r2SCAN+rVV10 predicts that Ga<sub>2</sub>Cu<sub>3</sub>P<sub>4</sub> in Pm has a net moment of 0.00 μB per atom.
r²SCAN predicts that Mo<sub>2</sub>BO<sub>3</sub>F<sub>3</sub> in R32 has a net moment of 0.00 μB per atom.